{"formula": "amorphous Ga-Zn mixed oxide with a molar Ga-to-Zn ratio of 1:5", "case": "12 Ga atoms, melt-quench model no. 7, without defects", "xc": "r2SCAN", "remark": "not checked against measurements; a learned potential made the glass", "standard deviation over atoms of the initial-state Ga 1s shift [eV]": 0.21, "lowest initial-state Ga 1s binding-energy shift (relative to their mean) [eV]": -0.29, "highest initial-state Ga 1s binding-energy shift (relative to their mean) [eV]": 0.30}